Simulation summary

- Cu$_2$NiIr [Cm, No. 8]: DFT (PBE) average volume per atom 12.6 Å³ per atom
- AlScTe$_2$H$_2$ [Pmm2, No. 25], at a pressure of 12 GPa: DFT (PBE) average volume per atom 15.1 Å³ per atom
- CoPtO$_2$ [R$\bar{3}$m, No. 166], uniaxially strained by +3% along [0001]: DFT (PBEsol) mean magnitude of the group velocity on the Fermi surface 5.502 10⁵ m/s, E$_{strained}$ − E$_{unstrained}$ 14.50 meV atom⁻¹, uniaxial stress σ (positive in tension) 15.47 GPa
- Sb$_2$S$_3$, nanosheet, in-plane strain: +1%, biaxial: DFT (PBEsol) E$_{strained}$ − E$_{unstrained}$ 1.593 meV atom⁻¹, average in-plane stress σ$_{2D}$ (+ tensile, − compressive) 0.998 N/m
- B$_2$NP [P$\bar{6}$m2, No. 187]: optB88-vdW (remark: without LO-TO splitting) ω$_{max}$(Γ) 1330 1/cm
- Be2DyGd [Pbcm]: PBE+U lattice parameter a 5.521 Å, unit-cell parameter b 10.88 Å, c-axis length 5.155 Å
- GaLu$_4$LiS$_8$ [F$\bar{4}$3m, No. 216]: LAK electron band mass 0.34 mₑ
- Ni$_2$LaDyC$_4$ [Amm2, No. 38], biaxially strained by -1.2% in the (001) plane: DFT (PBEsol) average volume per atom 12.4 Å³ per atom
- SnHfSr$_2$O$_6$ [Fm$\bar{3}$m, No. 225]: DFT (PBE) average volume per atom 14.1 Å³ per atom
- Na$_2$CO$_3$ [C2/m, No. 12], biaxially strained by -0.75% in the (001) plane: DFT (PBEsol) (remark: doubtful) hole effective mass (harmonic mean over directions) 2.801 mₑ
- ScAlN2 [P3m1]: SevenNet-0 (machine-learned potential) minimum optical phonon frequency ω$_{min}$ at the Γ point (imaginary modes negative) 176.5 1/cm
- In$_3$Al$_3$Sc$_2$O$_{12}$ [R3, No. 146]: DFT (PBEsol) (remark: doubtful) hole effective mass (harmonic mean over directions) 3.760 mₑ
- ZnHgPb$_2$S$_4$ [Cm, No. 8]: DFT-LDA (remark: doubtful: it includes the strain energy of another functional's geometry) E$_f$ -0.48 eV atom⁻¹
- ZnBaOSe [Pm, No. 6], biaxially strained by -1.5% in the (001) plane: PET-MAD-S 1.6 (machine-learned potential) average volume per atom 22.1 Å³ per atom
- Ni$_2$PAsSe$_6$ [Cm, No. 8]: DFT-LDA near-Fermi-level density of states (DOS, window half-width ≈ 0.2 eV) 0.701 states/eV per atom
- InCd$_3$ [Immm, No. 71]: PBE+D3(BJ) average volume per atom 23.3 Å³ per atom
- Hf$_2$SrBaO$_6$ [P4/mmm, No. 123], (001) plane strained biaxially by +2%, remaining dimensions unchanged: DFT (PBEsol) calculated minimum direct energy gap 3.805 eV
- NbVO4 [Cmmm], +2.25% uniaxial strain along [001]: r2SCAN meta-GGA near-Fermi-level density of states (DOS, window half-width ≈ 0.2 eV) 0.225 states/eV per atom, degree of spin polarisation around E$_F$ 92.16 %, highest spin moment of any atom 1.795 μ_B, E$_{strained}$ − E$_{unstrained}$ 0.008 meV atom⁻¹, uniaxial stress σ (positive in tension) 0.552 GPa
- TiHfO$_4$ [Pc, No. 7], biaxially strained by -0.8% in the (001) plane: DFT (PBE) calculated energy gap 3.01 eV [measured: TiHfO4 (orthorhombic, Pbcn): optical gap 3.42 eV (nanostructure, nanocrystalline sputtered film, allowed indirect transition, optical transmission)]
- CoCdLiF$_6$ [P$\bar{3}$1c, No. 163], ferromagnetic: DFT (PBEsol) highest spin moment of any atom 3.056 μ_B
- SnGe5N8 [Pm]: DFT (PBEsol) (remark: doubtful) hole effective mass (harmonic mean over directions) 4.591 mₑ
- Pb$_2$SeTe [C2/m, No. 12], ordered, space group P2/m, 50% unlike pairs: DFT (PBEsol) mass per unit volume 8.417 g/cc, mean distance to the closest neighbouring atom 3.096 Å
- In4AlGaN6 [Cm]: r2SCAN meta-GGA lattice parameter a 12.59 Å, unit-cell parameter b 3.391 Å, c-axis length 8.066 Å, mass per unit volume 6.386 g/cc, mean distance to the closest neighbouring atom 2.015 Å, conventional unit cell angle β 104.8 degrees
- NbFeBa$_2$O$_6$ [P4/mmm, No. 123], antiferromagnetic order between adjacent (110) planes: DFT (PBE) mass per unit volume 6.292 g/cc, mean distance to the closest neighbouring atom 2.160 Å
- Al$_3$Ni$_2$Co$_2$ [R$\bar{3}$m, No. 166]: PET-OMat-S (machine-learned potential) (remark: without LO-TO splitting) ω$_{max}$(Γ) 370 1/cm
- Ge$_3$Si [P3m1, No. 156]: HSEsol calculated minimum direct energy gap 0.552 eV
- BaCaHf2O6 [P4/mmm]: AM05 electron band mass 0.48 mₑ
- CoMnY$_2$O$_6$ [P$\bar{6}$m2, No. 187], biaxially strained by +2% in the (11$\bar{2}$0) plane: r2SCAN meta-GGA (remark: not the ground state) net spin moment 0.77 μ_B/atom
- AlFe$_3$O$_6$ [R3, No. 146]: DFT (PBE) (remark: doubtful) electron band mass 3.82 mₑ
- KLiF$_2$ [P4/mmm, No. 123]: PBEsol+U calculated minimum direct energy gap 5.544 eV
- CaBa$_3$ [Fm$\bar{3}$m, No. 225]: DFT-LDA (remark: doubtful: it includes the strain energy of another functional's geometry) E − E(P63/mmc) -8.96 meV atom⁻¹
- NbTaP$_2$ [P3m1, No. 156]: LAK (remark: doubtful) near-Fermi-level density of states (DOS, window half-width ≈ 0.2 eV) 0.437 states/eV per atom